DFT results

| formula | case | functional | remark | result |
|---|---|---|---|---|
| InAlP2 (P-4m2) with C on 6.25% of the In sites (6.8×10²⁰ cm⁻³) | ordered alloy, periodic array of neutral dopants, at the undoped r2SCAN lattice, site symmetry m, no spin-orbit coupling | r2SCAN meta-GGA | not checked against measurements; another form is close in energy, and other methods may prefer it | calculated minority-spin in-gap impurity band centroid above the valence band edge 1.46 eV; calculated lower edge of the spin-down (minority) in-gap impurity band relative to E$_{V}$ 1.38 eV; calculated in-gap IB maximum, E$_{max}$ − E$_{v}$ (minority spin) 1.52 eV; degree of filling of the minority-spin dopant band in the forbidden gap 0.0 %; proportion of the impurity-induced minority-spin gap states residing on carbon 33 %; degree of localisation of the minority-spin in-gap impurity band on the atoms neighbouring C 19 % |
| P6_3mc AlN with a substitutional Ge_Al concentration of 6.7×10²⁰ cm⁻³ (1.39% of Al sites) | periodic array of neutral dopants, at the undoped r2SCAN lattice, no spin-orbit coupling | r2SCAN meta-GGA | not checked against measurements | calculated minority-spin in-gap impurity band centroid above the valence band edge 4.67 eV; calculated lower edge of the spin-down (minority) in-gap impurity band relative to E$_{V}$ 4.45 eV; calculated in-gap IB maximum, E$_{max}$ − E$_{v}$ (minority spin) 4.73 eV; degree of filling of the minority-spin dopant band in the forbidden gap 0.0 %; proportion of the impurity-induced minority-spin gap states residing on germanium 33 %; degree of localisation of the minority-spin in-gap impurity band on the atoms neighbouring Ge 45 % |
| InGaZnO$_{4}$:Pb (R3m, 25% substitution on the In site, [Pb] = 3.1×10²¹ cm⁻³) | crystal with Ga and Zn in separate layers, periodic array of neutral dopants, at the undoped r2SCAN lattice, no spin-orbit coupling | TASK on r2SCAN geometries | not checked against measurements; its carriers are neither clearly free nor bound | calculated minority-spin in-gap impurity band centroid above the valence band edge 2.20 eV; calculated lower edge of the spin-down (minority) in-gap impurity band relative to E$_{V}$ 1.37 eV; calculated in-gap IB maximum, E$_{max}$ − E$_{v}$ (minority spin) 2.49 eV; degree of filling of the minority-spin dopant band in the forbidden gap 19 %; proportion of the impurity-induced minority-spin gap states residing on lead 38 %; degree of localisation of the minority-spin in-gap impurity band on the atoms neighbouring Pb 53 % |